Crystal & System & Functional & Remark & Segregation energy from the same defect in bulk Al3Sc (negative if bound) [eV] \\
\hline
diffusion of the pair of substitutional Cl and a vacancy on Al sites along the coincidence interface of Al3Sc(111) with N-terminated WC-type TaN(0001) & matched at 1:4 surface cells, rotated by 0°, TaN strained by -1.6% and -1.6% & RPBE & the same calculation in r2SCAN missed its lab check; an idealized interface & -1.07 \\
diffusion of the interstitial C along the Σ11 (113)[1-10] symmetric tilt grain boundary in L12 Al3Sc & - & r²SCAN & not checked against measurements & -0.43 \\